First-principles data

Formula, Symmetry, Method, Volume [Å³ per atom]
Ti₂Co₈CuNi, P4̄m2, EAM (force field), 12.5